Computed values

WMoS₃Te (space group P3m1, #156), +3% isotropic strain within the (0001) plane | PBE+D3(BJ) | energy relative to the unstrained structure 25.04 meV per atom | average of the two in-plane principal stresses (tension taken as positive) 6.880 GPa
TiSnSi₂O₈ (space group Pmmm, #47) | MACE-MPA-0 (machine-learned potential) | bulk elastic modulus 214 GPa
WMoSe₆ (space group P4/mmm, #123) | BLYP (remark: doubtful: it includes the strain energy of another functional's geometry) | heat of formation 0.12 eV atom⁻¹
Cd5S3Se2 (space group R3m), at 2 GPa | Stillinger-Weber (force field) | cell volume per atom 25.1 A^3/atom